Calculated properties

Calculations on monoclinic Pd8Al2Ge in C2/m with r²SCAN yield a mean atoms-in-molecules (AIM) basin volume for Pd of 17.4 Å^3, a mean atoms-in-molecules (AIM) basin volume for Al of 5.7 Å^3 and a mean atoms-in-molecules (AIM) basin volume for Ge of 12.8 Å^3.
Calculations on rhombohedral Fr2KGa3F12 in R-3m with r²SCAN yield a mean atoms-in-molecules (AIM) basin volume for Fr of 40.6 Å^3, a mean atoms-in-molecules (AIM) basin volume for K of 18.9 Å^3, a mean atoms-in-molecules (AIM) basin volume for Ga of 6.5 Å^3 and a mean atoms-in-molecules (AIM) basin volume for F of 14.9 Å^3.
Calculations on Pd4AuSn in C2/m with r²SCAN yield a mean atoms-in-molecules (AIM) basin volume for Pd of 15.8 Å^3, a mean atoms-in-molecules (AIM) basin volume for Au of 17.7 Å^3 and a mean atoms-in-molecules (AIM) basin volume for Sn of 15.5 Å^3.
With r2SCAN+rVV10, we obtain for CsSmS2 in R-3m a mean atoms-in-molecules (AIM) basin volume for Cs of 35.8 Å^3, a mean atoms-in-molecules (AIM) basin volume for Sm of 18.1 Å^3 and a mean atoms-in-molecules (AIM) basin volume for S of 32.9 Å^3.
Calculations on Cs3Ta5O14 in P31m with r²SCAN yield a mean atoms-in-molecules (AIM) basin volume for Cs of 35.2 Å^3, a mean atoms-in-molecules (AIM) basin volume for Ta of 11.5 Å^3 and a mean atoms-in-molecules (AIM) basin volume for O of 18.2 Å^3.
Calculations on orthorhombic NdCr2B6 in Immm with r²SCAN yield a mean atoms-in-molecules (AIM) basin volume for Nd of 16.4 Å^3, a mean atoms-in-molecules (AIM) basin volume for Cr of 8.7 Å^3 and a mean atoms-in-molecules (AIM) basin volume for B of 8.6 Å^3.
With r²SCAN, we obtain for CuAu2ZnAl in P21/m a mean atoms-in-molecules (AIM) basin volume for Cu of 12.1 Å^3, a mean atoms-in-molecules (AIM) basin volume for Au of 22.4 Å^3, a mean atoms-in-molecules (AIM) basin volume for Zn of 11.9 Å^3 and a mean atoms-in-molecules (AIM) basin volume for Al of 7.0 Å^3.
With r2SCAN+rVV10, we obtain for triclinic C6H5Cl3Se in P-1 a mean atoms-in-molecules (AIM) basin volume for C of 11.0 Å^3, a mean atoms-in-molecules (AIM) basin volume for H of 6.2 Å^3, a mean atoms-in-molecules (AIM) basin volume for Se of 16.6 Å^3 and a mean atoms-in-molecules (AIM) basin volume for Cl of 29.3 Å^3.
With r²SCAN, we obtain for trigonal Ni2ZnIn2 in P-3m1 a mean atoms-in-molecules (AIM) basin volume for Ni of 13.9 Å^3, a mean atoms-in-molecules (AIM) basin volume for Zn of 13.7 Å^3 and a mean atoms-in-molecules (AIM) basin volume for In of 19.4 Å^3.
Calculations on monoclinic Cu2ZrTe2Se in C2/m with r²SCAN yield a mean atoms-in-molecules (AIM) basin volume for Cu of 14.9 Å^3, a mean atoms-in-molecules (AIM) basin volume for Zr of 14.6 Å^3, a mean atoms-in-molecules (AIM) basin volume for Te of 35.0 Å^3 and a mean atoms-in-molecules (AIM) basin volume for Se of 31.0 Å^3.
With r2SCAN+rVV10, we obtain for orthorhombic ThSe2 in Pnma a mean atoms-in-molecules (AIM) basin volume for Th of 21.2 Å^3 and a mean atoms-in-molecules (AIM) basin volume for Se of 27.6 Å^3.
Calculations on Mg4Au5In in P4/mmm with r²SCAN yield a mean atoms-in-molecules (AIM) basin volume for Mg of 5.7 Å^3, a mean atoms-in-molecules (AIM) basin volume for Au of 27.9 Å^3 and a mean atoms-in-molecules (AIM) basin volume for In of 18.2 Å^3.
Calculations on tetragonal LaAsOSe2 in P4/nmm with r2SCAN+rVV10 yield a mean atoms-in-molecules (AIM) basin volume for La of 19.0 Å^3, a mean atoms-in-molecules (AIM) basin volume for As of 19.7 Å^3, a mean atoms-in-molecules (AIM) basin volume for O of 12.6 Å^3 and a mean atoms-in-molecules (AIM) basin volume for Se of 29.6 Å^3.
With r²SCAN, we obtain for cubic Mn2RhSi in F-43m a mean atoms-in-molecules (AIM) basin volume for Mn of 10.8 Å^3, a mean atoms-in-molecules (AIM) basin volume for Rh of 17.1 Å^3 and a mean atoms-in-molecules (AIM) basin volume for Si of 13.9 Å^3.
With r2SCAN+rVV10, we obtain for monoclinic Cs2Sn2Sb2Te in C2/m a mean atoms-in-molecules (AIM) basin volume for Cs of 41.9 Å^3, a mean atoms-in-molecules (AIM) basin volume for Sn of 31.7 Å^3, a mean atoms-in-molecules (AIM) basin volume for Sb of 48.8 Å^3 and a mean atoms-in-molecules (AIM) basin volume for Te of 50.7 Å^3.
Calculations on rhombohedral Nb2O3 in R-3 with r²SCAN yield a mean atoms-in-molecules (AIM) basin volume for Nb of 11.8 Å^3 and a mean atoms-in-molecules (AIM) basin volume for O of 14.1 Å^3.